DFT results

At the r²SCAN+rVV10 level, ε-Au3In shows a net magnetic moment μ of 0.0 Bohr magnetons per atom.
According to DFT (r2SCAN), Cs2Pd3Hg4Pb (R-3m) (no spin) has a calculated band-gap energy of 0.0 eV.
At the DFT-PBE level, the (001) monoclinic YNbN2 surface (Cm, No. 8) shows an E_surf of 1.9 J m⁻².
According to DFT (r2SCAN), the H_i defect in omega-tungsten diboride has a binding energy (BE) of one additional H atom of -1.49 eV, a ΔV_rel(H_i) of 1.9 Å3 and a Δμ_tot of the cell upon incorporation of a single H atom of 0.00 μ_B.